Simulation summary

Interstitial Mn in zinc-blende GeSi (F-43m) was studied in HSE06 (remark: a lower state may be missing; this method missed its lab check), where its highest stable charge equals 2 e and its lowest stable charge equals 0.00 e. Within DD-RSH-CAM, C replacing O (C_O) in triclinic ordered Hf0.5Zr0.5O2 (P-1) (an ordered alloy, on the 2i site with 1 Hf + 2 Zr + 1 O neighbours at a mean 2.20 Å) (remark: a further charge may be stable) is found to have a highest stable charge of 6 e and a lowest stable charge of -2 e. Within r²SCAN+rVV10 with HSE06 band edges, P replacing Se (P_Se) in orthorhombic GeAsSe (Pnna) (remark: this method missed its lab check) is found to have a highest stable charge of 1 e and a lowest stable charge of -1 e. B replacing Si (B_Si) in 4H-carborundum (P63mc) (on the 2b site with 4 C neighbours at a mean 1.89 Å) was studied in HSE06 (remark: not checked against measurements), where its highest stable charge equals 0.00 e and its lowest stable charge equals -1 e. Within dielectric-dependent range-separated hybrid r²SCAN, Pb_W point defect in suspended monolayer 2H-WS2 (remark: a further charge may be stable) is found to have a highest stable charge of 1 e and a lowest stable charge of -2 e. vacancy–substitutional complex V_Se–Cr_W in a freestanding 2H-WSe2 sheet was studied in dielectric-dependent range-separated hybrid r²SCAN, where its highest stable charge equals 1 e and its lowest stable charge equals -1 e. A Ta interstitial defect (Ta_i) in gallium(III) antimonide (GaSb) was studied in DD-RSH-CAM (remark: a lower state may be missing; this method missed its lab check), where its highest stable charge equals 2 e. A Ti interstitial defect (Ti_i) in tetragonal hafnium dioxide was studied in HSE06 (remark: a lower state may be missing; a further charge may be stable; this method missed its lab check), where its highest stable charge equals 4 e and its lowest stable charge equals 0.00 e. Within DD-RSH-CAM, Zn replacing In (Zn_In) in cubic ordered In0.75Al0.25As (P-43m) (an ordered alloy) (remark: this method missed its lab check) is found to have a highest stable charge of 0.00 e and a lowest stable charge of -1 e. Within r²SCAN with HSE06 band edges, an Al interstitial defect (Al_i) in B-niobia (C2/c) (remark: a lower state may be missing; a further charge may be stable) is found to have a highest stable charge of 3 e and a lowest stable charge of 1 e. A Cu interstitial defect (Cu_i) in cubic perovskite strontium titanium oxide was studied in r²SCAN with HSE06 band edges (remark: a further charge may be stable; a lower state may be missing), where its highest stable charge equals 3 e and its lowest stable charge equals 0.00 e. Mo replacing Ti (Mo_Ti) in tetragonal barium titanium oxide was studied in r²SCAN with HSE06 band edges (remark: the perfect host is probably unstable at 0 K; a further charge may be stable), where its highest stable charge equals 2 e and its lowest stable charge equals -1 e. B on Sn's site in rutile SnO2 (P42/mnm) was studied in r²SCAN with HSE06 band edges (remark: this method missed its lab check), where its highest stable charge equals 3 e and its lowest stable charge equals -1 e. Within r²SCAN+rVV10 with HSE06 band edges, a Na interstitial defect (Na_i) in trigonal tellurium (remark: a lower state may be missing; this method missed its lab check) is found to have a highest stable charge of 1 e and a lowest stable charge of 0.00 e. Within r²SCAN+rVV10 with HSE06 band edges, a N interstitial defect (N_i) in rhombohedral indium(II) selenide (remark: a lower state may be missing) is found to have a highest stable charge of 0.00 e and a lowest stable charge of -1 e. Interstitial C in wurtzite ZnO (P63mc) was studied in r²SCAN with HSE06 band edges (remark: a lower state may be missing; a further charge may be stable), where its highest stable charge equals 4 e and its lowest stable charge equals 0.00 e.